Relaxed structures from a DFT study of the reaction CH3* → CH2* + H* on Al-terminated Al3Ta(110) precovered with 8.6 CH3 per nm²

They can include metastable forms and reference structures, such as a clean host or a free molecule. Learned potentials proposed many of the starting structures, and made any amorphous part.

A slab (Al66C12H36Ta18), relaxed in rev-vdW-DF2 with the first 48 atoms held:
132
Lattice="10.8783 0 0 -2.7196 12.8247 0 0 0 25" pbc="T T F"
Al 1.36 2.138 6
Al 4.079 2.138 6
Al 6.799 2.138 6
Al 9.518 2.138 6
Al -1.36 6.412 6
Al 1.36 6.412 6
Al 4.079 6.412 6
Al 6.799 6.412 6
Al -1.36 10.687 6
Al 1.36 10.687 6
Al 4.079 10.687 6
Al 6.799 10.687 6
Al 0 0 7.36
Ta 2.72 0 7.36
Al 5.439 0 7.36
Ta 8.159 0 7.36
Ta 0 4.275 7.36
Al 2.72 4.275 7.36
Ta 5.439 4.275 7.36
Al 8.159 4.275 7.36
Al 0 8.55 7.36
Ta 2.72 8.55 7.36
Al 5.439 8.55 7.36
Ta 8.159 8.55 7.36
Al 1.36 2.138 8.72
Al 4.079 2.138 8.72
Al 6.799 2.138 8.72
Al 9.518 2.138 8.72
Al -1.36 6.412 8.72
Al 1.36 6.412 8.72
Al 4.079 6.412 8.72
Al 6.799 6.412 8.72
Al -1.36 10.687 8.72
Al 1.36 10.687 8.72
Al 4.079 10.687 8.72
Al 6.799 10.687 8.72
Ta 0 0 10.079
Al 2.72 0 10.079
Ta 5.439 0 10.079
Al 8.159 0 10.079
Al 0 4.275 10.079
Ta 2.72 4.275 10.079
Al 5.439 4.275 10.079
Ta 8.159 4.275 10.079
Ta 0 8.55 10.079
Al 2.72 8.55 10.079
Ta 5.439 8.55 10.079
Al 8.159 8.55 10.079
Al 9.53 2.137 11.441
Al -1.352 6.396 11.382
Al 1.345 6.45 11.384
Al -1.371 10.709 11.44
Al 1.376 10.718 11.436
Al 6.786 10.704 11.387
Al 1.366 2.144 11.461
Al 4.093 2.13 11.452
Al 6.813 2.106 11.455
Al 4.065 6.388 11.483
Al 6.8 6.398 11.455
Al 4.089 10.661 11.472
Ta 2.725 0.022 12.697
Ta 5.475 4.231 12.696
Ta 8.156 8.548 12.7
Ta 0.02 4.28 12.829
Ta 2.685 8.572 12.785
Ta 5.473 12.794 12.811
Al 0.045 0.029 12.867
Al 8.146 4.268 12.931
Al -0.031 8.709 12.893
Al 5.452 0.003 12.976
Al 2.756 4.206 12.973
Al 5.419 8.405 13.025
Al 1.47 6.417 13.929
Al -1.359 6.511 13.969
Al 6.816 10.563 13.974
Al 6.783 2.088 14.245
Al 9.51 2.244 14.207
Al 1.313 10.873 14.227
Al 1.373 1.95 14.306
Al 4.083 2.214 14.261
Al 4.211 6.149 14.306
Al 6.871 6.366 14.269
Al 4.025 10.511 14.257
Al -1.376 10.682 14.263
H 8.505 0.086 15.001
H 0.032 4.343 15.113
H 2.304 8.681 15.173
C 6.499 12.068 15.269
C -0.418 5.352 15.364
C 1.619 7.82 15.36
H 0.635 8.246 15.602
H 7.441 12.546 15.551
H 9.575 5.072 15.953
H 0.298 5.832 16.046
C 6.365 1.39 16.109
C 3.783 2.905 16.134
H 5.394 0.883 16.177
C 9.155 2.574 16.178
H 2.917 3.577 16.206
C 7.286 6.5 16.249
H 2.05 7.329 16.241
C 4.395 10.06 16.195
C -1.676 10.43 16.243
C 1.448 11.184 16.218
H 6.031 11.635 16.16
C 1.179 1.464 16.254
H 4.68 3.501 16.349
C 4.067 6.192 16.312
H 5.355 9.53 16.316
H 7.129 0.643 16.367
H 8.321 3.27 16.352
H 8.218 9.975 16.438
H 2.021 0.794 16.48
H 0.254 0.928 16.494
H 8.285 6.912 16.458
H 3.605 9.375 16.535
H 2.387 11.674 16.496
H 0.626 11.869 16.473
H 10.054 3.02 16.62
H -0.918 9.73 16.63
H 8.939 1.651 16.73
H 4.895 5.59 16.707
H 3.142 5.741 16.697
H 4.165 7.209 16.72
H 6.563 7.203 16.692
H 7.188 5.535 16.773
H 1.343 10.276 16.829
H -1.603 11.363 16.822
H 3.685 2.126 16.901
H 6.381 2.18 16.872
H 1.239 2.327 16.932
H 4.386 10.917 16.886
